When monoclinic Rb₂Na₂Au₂SbP (Pm) is calculated with LDA, the calculated band gap is 0.41 eV.

When triclinic K₂Sn₄SeS₇ (P1) (under biaxial strain of +1% in the (010) plane) is calculated with HSE06, the calculated band gap is 2.56 eV.

We ran DD-RSH-CAM on triclinic C₄H₅AsO₄S (P1̄) and found that its calculated band gap is 5.69 eV.

When orthorhombic Pb₅SSe₄ (Immm) is calculated with N12-SX, the calculated band gap is 0.91 eV.

When tetragonal ZnGa₃ (P4/mmm) (under uniaxial strain of +1.5% in the [110] direction, other dimensions fixed) is calculated with WC, the calculated band gap is 0.00 eV.

When triclinic C₂Cl₁₆Si₆ (P1̄) (external pressure of 3 GPa) is calculated with DD-RSH-CAM, the calculated band gap is 7.38 eV.

When rhombohedral MgHg₂Cd₂Te₅ (R3m) is calculated with HSE06, the calculated band gap is 0.86 eV.

We ran vdW-DF-cx on an isolated sheet of USbAsO₆ and found that its calculated band gap is 2.10 eV.

We ran r²SCAN on monoclinic HfZrMo₄O₁₆ (C2/m) (under uniaxial strain of +3% in the [100] direction, other dimensions fixed) and found that its calculated band gap is 3.37 eV.

We ran r2SCANh on orthorhombic Au₂HgSiSe₄ (Pmn2₁) and found that its calculated band gap is 1.34 eV.

When cubic LaNi₇O₁₂ (Im3̄) (external pressure of 3 GPa) is calculated with HSE06, the calculated band gap is 0.00 eV.

We ran HSE06 on Zn2Pb3SnS6 (P3m1) (remark: doubtful: it relaxed to a cell whose proportions differ from the given one's by over 8%) and found that its calculated band gap is 0.57 eV.

We ran r²SCAN on tetragonal V₇Si (I4/mmm) and found that its calculated band gap is 0.00 eV.

We ran r²SCAN on orthorhombic FeCo₂B (Pnma) (under biaxial strain of +1% in the (100) plane) and found that its calculated band gap is 0.00 eV.

We ran HSE06 on cubic TaZn₇ (Fm3̄m) (+3% axial strain in the [111] direction) and found that its calculated band gap is 0.00 eV.

We ran TASK on hexagonal VPt₃ (P6₃/mmc) (spin-restricted) and found that its calculated band gap is 0.00 eV.

When triclinic Zn₅Te₂SSe₂ (P1) (P1-type order, 61% pairs of dissimilar atoms) is calculated with GW (G0W0 from r2SCAN), the calculated band gap is 2.57 eV.

When orthorhombic CdHg₃STe₃ (Amm2) is calculated with HSE06, the calculated band gap is 0.00 eV.

When tetragonal Ti₈AsP₃Sb₄ (I4/mmm) is calculated with HSE06, the calculated band gap is 0.00 eV.

When tetragonal SrIr₂P₂ (I4/mmm) (under uniaxial strain of +3% in the [110] direction, other dimensions fixed) is calculated with HSE06, the calculated band gap is 0.00 eV.

We ran HSE06 on InAl3As2Bi2 (P3m1) and found that its calculated band gap is 0.00 eV.

When tetragonal MgCdO₂ (P4/mmm) is calculated with HSE06, the calculated band gap is 1.86 eV.

We ran PBEsol+D3(BJ) on orthorhombic calcium orthostannate (Pbam) (+3% equibiaxial strain in (010), other strain components zero) and found that its calculated band gap is 2.41 eV. As measured, unstrained Ca2SnO4 (Pbam) has a band gap of 5.05 eV.

When monoclinic SbAs₅S₃Se₆ (Cm) (+3% axial strain in the [100] direction) is calculated with HSE06+D3(BJ), the calculated band gap is 0.97 eV.